Formula & Case & Method & Remark & Fermi-referenced Ti 2p3/2 XPS binding energy calibrated to a single measured peak [eV] \\
\hline
bare (100) face of TiN & surface Ti atom (bonded to 5 N, and to S of the adsorbate; 0.1 Å below the adsorbate-free surface's top heavy atom) beside intact adsorbed thiophene, adsorbate coverage of 0.86 per nm² & PBEsol ΔSCF on r2SCAN+rVV10 geometries & its lab check passed, but had no case like this; its calibration, in a metal, may not carry over & 454.82 \\